DFT results

We ran SevenNet-0 (machine-learned potential) on Pt2FeNi2Si2 (space group C2/m) and found that its formation energy per atom is -0.50 eV atom⁻¹.

When Cd substituting for Pd in Y2Pd2In (space group P4/mbm) (1 in 12) is calculated with PBEsol, the mean density of states in a window of roughly ±0.4 eV centred on EF is 0.612 states/eV per atom.

We ran optB88-vdW on the neutral Si(i) defect in Sr2Zn3Ga4Si (space group P-4m2) (vs. pure elements, 30 atoms/cell) (remark: doubtful: it includes the strain energy of another functional's geometry) and found that its defect formation enthalpy ΔHf is 2.77 eV.

We ran rVV10 on a sheet of PuBr3 (space group Cmcm) (1 monolayer) and found that its net magnetic moment μ is 1.25 μB/atom.